A neutral missing selenium atom (V_Se) (site 8 of 8) in Ga5In3Se8 (P3m1, No. 156) (64 atoms per supercell, pure elements as reference) was studied in r²SCAN+D3(BJ)-ATM, where its defect formation energy equals 2.29 eV.

Phosphorus-site sulfur (S_P) (site 3 of 6) in Ga4In3P6As (Imm2, No. 44) (1/12 substitution) was studied in TM (remark: doubtful: it includes the strain energy of another functional's geometry), where its substitution energy equals 0.39 eV.

Within PBEsol, a neutral phosphorus antisite on the gallium site (P_Ga) (site 4 of 6) in Ga6InP3As4 (R3m, No. 160) (42 atoms per supercell, pure elements as reference) (remark: doubtful: it relaxed to a cell whose proportions differ from the given one's by over 8%) is found to have a defect formation energy of 2.42 eV.

In2Mg2Ca2Ba (R-3m, No. 166) was studied in PBEsol (remark: without LO-TO splitting), where its top optical phonon equals 228 cm-1.